α-NaS (P-62m), (10-10)-oriented surface, film 17.7 angstroms in thickness; HSE06 hybrid DFT; CBM depth below vacuum 2.92 eV
LaTh3Zn2 (Fmm2); DFT (PBEsol); average DOS within approximately ±0.2 eV of the Fermi level 1.155 states/eV per atom
trigonal C₃Ge₃Si₄Sn₂ (P3m1), neutral antisite tin on the silicon sublattice (site 1 of 4), 36-atom supercell, referenced to the pure elements; DFT (PBEsol); E_form 0.92 eV
tetragonal CaOPbSr₂ (P4/mmm); MACE-MPA-0 (machine-learned potential); volume per atom 26.5 Å³ per atom
tetragonal As₂In₄PSb (P-42m); HSE03; computed E_gap 0.00 eV
tetragonal CrNbO₄ (I-4m2); DFT (PBEsol); volume per atom 11.8 Å³ per atom
cubic Laves phase Al₂Sr; DFT (PBE); average DOS within approximately ±0.4 eV of the Fermi level 0.498 states/eV per atom
orthorhombic PdPt₃Si₂ (C222); DFT (PBE); compression modulus 194 GPa
TaVC2 (R-3m); PET-OMat-S (machine-learned potential); volume per atom 10.2 Å³ per atom
tetragonal Ga₂InSb₃ (I-4m2), (100)-oriented surface, film 8.9 angstroms in thickness; SCAN (remark: doubtful: it includes the strain energy of another functional's geometry); surface energy per unit area 0.51 J/m2
zinc-blende InP (F-43m); MACE-MPA-0+D3(BJ) (machine-learned potential); formation enthalpy -0.18 eV atom⁻¹; vs experiment: formation enthalpy -88.7 kJ/mol (298 K)
1H-AlCaSi; DFT (PBE); volume per atom 22.5 Å³ per atom
hexagonal Cu₅W (P6₃22); DFT (PBEsol); unit-cell edge length a 4.451 Å; lattice constant c 8.540 Å; ρ 11.37 g/cm3; average nearest-neighbor distance 2.556 Å; minimum nearest-neighbour distance 2.542 Å
MoPb2 (P6422), (0001) surface, 12.6 Å film; r²SCAN+rVV10 (remark: doubtful: the cell's symmetry or starting geometry may have kept it from a lower structure); electron work function 4.14 eV
orthorhombic IIn (Cmcm), (001)-oriented surface, film 7.0 angstroms in thickness; DFT (PBE); CBM depth below vacuum 3.31 eV
antifluorite Na₂O, (111)-oriented surface, film 16.0 angstroms in thickness; HSE06@PBE; computed E_gap 3.05 eV